DFT results

## Mg3BiSb (P3m1)
r2SCAN+rVV10 results
phonon free energy at 50 K: 26 meV atom⁻¹
phonon free energy at 100 K: 20 meV atom⁻¹
phonon free energy at 200 K: -4 meV atom⁻¹
phonon free energy at 298 K: -39 meV atom⁻¹
phonon free energy at 600 K: -190 meV atom⁻¹
phonon free energy at 1000 K: -450 meV atom⁻¹

## arsenopyrite-type RuSbS
r²SCAN results
phonon free energy at 50 K: 42 meV atom⁻¹
phonon free energy at 100 K: 40 meV atom⁻¹
phonon free energy at 200 K: 28 meV atom⁻¹
phonon free energy at 298 K: 5 meV atom⁻¹
phonon free energy at 600 K: -105 meV atom⁻¹
phonon free energy at 1000 K: -309 meV atom⁻¹

## AgIrCl6 (C2, No. 5)
r2SCAN+rVV10 results
phonon free energy at 50 K: 32 meV atom⁻¹
phonon free energy at 100 K: 27 meV atom⁻¹
phonon free energy at 200 K: 6 meV atom⁻¹
phonon free energy at 298 K: -26 meV atom⁻¹
phonon free energy at 600 K: -165 meV atom⁻¹
phonon free energy at 1000 K: -408 meV atom⁻¹

## MnVF5 (C2/c, No. 15)
r2SCAN+U results
phonon free energy at 50 K: 51 meV atom⁻¹
phonon free energy at 100 K: 49 meV atom⁻¹
phonon free energy at 200 K: 36 meV atom⁻¹
phonon free energy at 298 K: 14 meV atom⁻¹
phonon free energy at 600 K: -91 meV atom⁻¹
phonon free energy at 1000 K: -288 meV atom⁻¹

## GdBi2AuO6 (P2/m, No. 10)
r²SCAN results
phonon free energy at 50 K: 52 meV atom⁻¹
phonon free energy at 100 K: 49 meV atom⁻¹
phonon free energy at 200 K: 35 meV atom⁻¹
phonon free energy at 298 K: 12 meV atom⁻¹
phonon free energy at 600 K: -95 meV atom⁻¹
phonon free energy at 1000 K: -295 meV atom⁻¹

## SrN2 (I4/mmm, No. 139)
r²SCAN results
phonon free energy at 50 K: 65 meV atom⁻¹
phonon free energy at 100 K: 63 meV atom⁻¹
phonon free energy at 200 K: 50 meV atom⁻¹
phonon free energy at 298 K: 29 meV atom⁻¹
phonon free energy at 600 K: -74 meV atom⁻¹
phonon free energy at 1000 K: -265 meV atom⁻¹

## Ba2Sn3S8 (C2/m, No. 12)
r2SCAN+rVV10 results
phonon free energy at 50 K: 33 meV atom⁻¹
phonon free energy at 100 K: 29 meV atom⁻¹
phonon free energy at 200 K: 10 meV atom⁻¹
phonon free energy at 298 K: -20 meV atom⁻¹
phonon free energy at 600 K: -153 meV atom⁻¹
phonon free energy at 1000 K: -389 meV atom⁻¹

## Li2Ga2GeS6 (Fdd2, No. 43)
r²SCAN results
phonon free energy at 50 K: 42 meV atom⁻¹
phonon free energy at 100 K: 39 meV atom⁻¹
phonon free energy at 200 K: 23 meV atom⁻¹
phonon free energy at 298 K: -1 meV atom⁻¹
phonon free energy at 600 K: -118 meV atom⁻¹
phonon free energy at 1000 K: -332 meV atom⁻¹

## RbCuCl3 (C2/c, No. 15)
r2SCAN+rVV10 results
phonon free energy at 50 K: 25 meV atom⁻¹
phonon free energy at 100 K: 19 meV atom⁻¹
phonon free energy at 200 K: -6 meV atom⁻¹
phonon free energy at 298 K: -42 meV atom⁻¹
phonon free energy at 600 K: -197 meV atom⁻¹
phonon free energy at 1000 K: -461 meV atom⁻¹

## scheelite-type SrMoO4 (I41/a)
r²SCAN results
phonon free energy at 50 K: 67 meV atom⁻¹
phonon free energy at 100 K: 64 meV atom⁻¹
phonon free energy at 200 K: 53 meV atom⁻¹
phonon free energy at 298 K: 33 meV atom⁻¹
phonon free energy at 600 K: -62 meV atom⁻¹
phonon free energy at 1000 K: -243 meV atom⁻¹

## CaNi2Fe(PO4)3 (Imma)
r2SCAN+U results
phonon free energy at 50 K: 88 meV atom⁻¹
phonon free energy at 100 K: 87 meV atom⁻¹
phonon free energy at 200 K: 80 meV atom⁻¹
phonon free energy at 298 K: 67 meV atom⁻¹
phonon free energy at 600 K: -6 meV atom⁻¹
phonon free energy at 1000 K: -154 meV atom⁻¹

## CaH4C4O6 (C222_1, No. 20)
r²SCAN results
phonon free energy at 50 K: 171 meV atom⁻¹
phonon free energy at 100 K: 170 meV atom⁻¹
phonon free energy at 200 K: 165 meV atom⁻¹
phonon free energy at 298 K: 155 meV atom⁻¹
phonon free energy at 600 K: 102 meV atom⁻¹
phonon free energy at 1000 K: -9 meV atom⁻¹

## Rb2TcF6 (P-3m1, No. 164)
r²SCAN results
phonon free energy at 50 K: 43 meV atom⁻¹
phonon free energy at 100 K: 39 meV atom⁻¹
phonon free energy at 200 K: 21 meV atom⁻¹
phonon free energy at 298 K: -7 meV atom⁻¹
phonon free energy at 600 K: -132 meV atom⁻¹
phonon free energy at 1000 K: -356 meV atom⁻¹

## ZrVP (Pnma, No. 62)
r²SCAN results
phonon free energy at 50 K: 48 meV atom⁻¹
phonon free energy at 100 K: 47 meV atom⁻¹
phonon free energy at 200 K: 37 meV atom⁻¹
phonon free energy at 298 K: 17 meV atom⁻¹
phonon free energy at 600 K: -82 meV atom⁻¹
phonon free energy at 1000 K: -271 meV atom⁻¹

## BaZnO2 (Cmcm, No. 63)
r²SCAN results
phonon free energy at 50 K: 45 meV atom⁻¹
phonon free energy at 100 K: 42 meV atom⁻¹
phonon free energy at 200 K: 28 meV atom⁻¹
phonon free energy at 298 K: 3 meV atom⁻¹
phonon free energy at 600 K: -111 meV atom⁻¹
phonon free energy at 1000 K: -320 meV atom⁻¹

## K2Pu2O7 (C2/c)
r²SCAN results
phonon free energy at 50 K: 51 meV atom⁻¹
phonon free energy at 100 K: 48 meV atom⁻¹
phonon free energy at 200 K: 34 meV atom⁻¹
phonon free energy at 298 K: 11 meV atom⁻¹
phonon free energy at 600 K: -99 meV atom⁻¹
phonon free energy at 1000 K: -301 meV atom⁻¹

## Y2Cu2O5 (C2/m, No. 12)
r²SCAN results
phonon free energy at 50 K: 57 meV atom⁻¹
phonon free energy at 100 K: 56 meV atom⁻¹
phonon free energy at 200 K: 45 meV atom⁻¹
phonon free energy at 298 K: 26 meV atom⁻¹
phonon free energy at 600 K: -69 meV atom⁻¹
phonon free energy at 1000 K: -251 meV atom⁻¹

## Ca2LaTaO6 (Pc, No. 7)
r²SCAN results
phonon free energy at 50 K: 58 meV atom⁻¹
phonon free energy at 100 K: 56 meV atom⁻¹
phonon free energy at 200 K: 45 meV atom⁻¹
phonon free energy at 298 K: 26 meV atom⁻¹
phonon free energy at 600 K: -69 meV atom⁻¹
phonon free energy at 1000 K: -253 meV atom⁻¹

## NdCrOS2 (C2/m, No. 12)
r²SCAN results
phonon free energy at 50 K: 49 meV atom⁻¹
phonon free energy at 100 K: 47 meV atom⁻¹
phonon free energy at 200 K: 35 meV atom⁻¹
phonon free energy at 298 K: 14 meV atom⁻¹
phonon free energy at 600 K: -89 meV atom⁻¹
phonon free energy at 1000 K: -283 meV atom⁻¹

## DyMoB4 (Pbam)
r²SCAN results
phonon free energy at 50 K: 88 meV atom⁻¹
phonon free energy at 100 K: 87 meV atom⁻¹
phonon free energy at 200 K: 81 meV atom⁻¹
phonon free energy at 298 K: 69 meV atom⁻¹
phonon free energy at 600 K: 3 meV atom⁻¹
phonon free energy at 1000 K: -139 meV atom⁻¹

## Cs3TaSe4 (Pnma, No. 62)
r2SCAN+rVV10 results
phonon free energy at 50 K: 17 meV atom⁻¹
phonon free energy at 100 K: 7 meV atom⁻¹
phonon free energy at 200 K: -28 meV atom⁻¹
phonon free energy at 298 K: -74 meV atom⁻¹
phonon free energy at 600 K: -259 meV atom⁻¹
phonon free energy at 1000 K: -564 meV atom⁻¹

## TiPd4Al5 (P4/mmm, No. 123)
r²SCAN results
phonon free energy at 50 K: 36 meV atom⁻¹
phonon free energy at 100 K: 33 meV atom⁻¹
phonon free energy at 200 K: 17 meV atom⁻¹
phonon free energy at 298 K: -10 meV atom⁻¹
phonon free energy at 600 K: -134 meV atom⁻¹
phonon free energy at 1000 K: -357 meV atom⁻¹

## RbC4N5 (P21/c)
r²SCAN results
phonon free energy at 50 K: 121 meV atom⁻¹
phonon free energy at 100 K: 118 meV atom⁻¹
phonon free energy at 200 K: 105 meV atom⁻¹
phonon free energy at 298 K: 86 meV atom⁻¹
phonon free energy at 600 K: 1 meV atom⁻¹
phonon free energy at 1000 K: -159 meV atom⁻¹

## CsHg2Br5 (P2_1/m, No. 11)
r2SCAN+rVV10 results
phonon free energy at 50 K: 12 meV atom⁻¹
phonon free energy at 100 K: -1 meV atom⁻¹
phonon free energy at 200 K: -40 meV atom⁻¹
phonon free energy at 298 K: -92 meV atom⁻¹
phonon free energy at 600 K: -294 meV atom⁻¹
phonon free energy at 1000 K: -623 meV atom⁻¹

## ZrOTe (P4/nmm, No. 129)
r2SCAN+rVV10 results
phonon free energy at 50 K: 45 meV atom⁻¹
phonon free energy at 100 K: 42 meV atom⁻¹
phonon free energy at 200 K: 26 meV atom⁻¹
phonon free energy at 298 K: 1 meV atom⁻¹
phonon free energy at 600 K: -115 meV atom⁻¹
phonon free energy at 1000 K: -327 meV atom⁻¹

## LaCrSe3 (Pnma, No. 62)
r²SCAN results
phonon free energy at 50 K: 27 meV atom⁻¹
phonon free energy at 100 K: 23 meV atom⁻¹
phonon free energy at 200 K: 2 meV atom⁻¹
phonon free energy at 298 K: -30 meV atom⁻¹
phonon free energy at 600 K: -171 meV atom⁻¹
phonon free energy at 1000 K: -418 meV atom⁻¹

## Ca2(O2)Br3 (C2/m, No. 12)
r2SCAN+rVV10 results
phonon free energy at 50 K: 36 meV atom⁻¹
phonon free energy at 100 K: 31 meV atom⁻¹
phonon free energy at 200 K: 9 meV atom⁻¹
phonon free energy at 298 K: -24 meV atom⁻¹
phonon free energy at 600 K: -165 meV atom⁻¹
phonon free energy at 1000 K: -411 meV atom⁻¹

## ordered Mg0.2Zn0.8Se (P3m1, No. 156)
r²SCAN results
phonon free energy at 50 K: 29 meV atom⁻¹
phonon free energy at 100 K: 24 meV atom⁻¹
phonon free energy at 200 K: 3 meV atom⁻¹
phonon free energy at 298 K: -28 meV atom⁻¹
phonon free energy at 600 K: -169 meV atom⁻¹
phonon free energy at 1000 K: -415 meV atom⁻¹

## SrTiTeO6 (P312)
r²SCAN results
phonon free energy at 50 K: 70 meV atom⁻¹
phonon free energy at 100 K: 69 meV atom⁻¹
phonon free energy at 200 K: 60 meV atom⁻¹
phonon free energy at 298 K: 43 meV atom⁻¹
phonon free energy at 600 K: -41 meV atom⁻¹
phonon free energy at 1000 K: -208 meV atom⁻¹

## MnNbF6 (P-1, No. 2)
r2SCAN+U results
phonon free energy at 50 K: 47 meV atom⁻¹
phonon free energy at 100 K: 43 meV atom⁻¹
phonon free energy at 200 K: 28 meV atom⁻¹
phonon free energy at 298 K: 4 meV atom⁻¹
phonon free energy at 600 K: -111 meV atom⁻¹
phonon free energy at 1000 K: -320 meV atom⁻¹

## Cs2ReCl6 (Fm-3m)
r2SCAN+rVV10 results
phonon free energy at 50 K: 26 meV atom⁻¹
phonon free energy at 100 K: 20 meV atom⁻¹
phonon free energy at 200 K: -5 meV atom⁻¹
phonon free energy at 298 K: -41 meV atom⁻¹
phonon free energy at 600 K: -194 meV atom⁻¹
phonon free energy at 1000 K: -457 meV atom⁻¹

## AuI (P4_2/ncm, No. 138)
r2SCAN+rVV10 results
phonon free energy at 50 K: 12 meV atom⁻¹
phonon free energy at 100 K: 0.0 meV atom⁻¹
phonon free energy at 200 K: -40 meV atom⁻¹
phonon free energy at 298 K: -91 meV atom⁻¹
phonon free energy at 600 K: -292 meV atom⁻¹
phonon free energy at 1000 K: -619 meV atom⁻¹